Compound & Space group & Functional & Mean atomic volume [Å³ per atom] \\
\hline
Ca3AsPO8 & R3m & PBEsol+D3(BJ) & 11.6 \\
ZrSnN$_2$Cl$_2$ & No. 12 & optB88-vdW & 18.1 \\
Cr$_2$In & No. 139 & PBEsol & 14.1 \\
CdSnHg$_2$Te$_2$S$_2$ & No. 123 & SevenNet-l3i5 (machine-learned potential) & 26.5 \\